DFT results

We ran SCAN on IrBaK2O4 (space group I-4m2, #119) and found that its net magnetization is 0.00 Bohr magnetons per atom.
We ran r²SCAN on BiCdBaNa (space group P4/nmm, #129) and found that its bulk elastic modulus is 22 GPa.
We ran MACE-MPA-0 (machine-learned potential) on B4As3N (space group P-43m, #215) and found that its bulk elastic modulus is 164 GPa.
When NiMn2S4 (space group C2/m) is calculated with PET-OMat-S (machine-learned potential) (remark: not the ground state), the Hill-averaged shear modulus GH is 51.03 GPa, the Hill-averaged Young's modulus is 131.2 GPa, the Poisson's ratio from the Hill-averaged bulk and shear moduli is 0.286, the longitudinal wave speed cL in a polycrystal is 5.880 km/s, the vt (polycrystal) is 3.221 km/s and the ΘD (elastic) is 440.4 K.
When Ni6Gd3Ge2 (space group Im-3m, #229) is calculated with PBE+U, the atomic volume is 16.0 Å^3/atom.
We ran GGA-PBEsol on ScCoBC (space group Pm) (Pm order with 100% unlike pairs) and found that its mean density of states in a window of roughly ±0.4 eV centred on EF is 0.633 states/eV per atom and its E − E(Pmm2 ordering) is -39.50 meV atom⁻¹.
When BaSr3O8 (space group Pmm2) is calculated with TPSS, the theoretical min. direct gap is 3.114 eV.
We ran MACE-MPA-0+D3(BJ) (machine-learned potential) on ScLaH2ClI3 (space group P3m1, #156) and found that its atomic volume is 24.2 Å^3/atom.
We ran r²SCAN on Sn4ZnAlIn4Mg2 (space group I222, #23) ((010)-plane biaxial strain: -1%) and found that its atomic volume is 24.5 Å^3/atom.
When AgBC4N4 (space group P-43m, #215) ((001)-plane biaxial strain: +0.8%) is calculated with r²SCAN, the energy at which optical absorption first reaches 10 per micrometre is 4.574 eV, the R at 589 nm is 6.568 %, the index of refraction n for 589 nm light is 1.689, the optical extinction coefficient at a wavelength of 589 nm is 0.000, the index of refraction n for 193 nm light is 1.598 and the optical extinction coefficient at a wavelength of 193 nm is 0.006.
We ran SevenNet-l3i5 (machine-learned potential) on ordered Mg0.5Zn1.5BeTe3 (space group P3m1, #156) and found that its bulk elastic modulus is 43 GPa.
When Cu4Hg2SiGeS4Se4 (space group P1) (at 8 GPa) is calculated with GGA-PBEsol, the atomic volume is 18.4 Å^3/atom.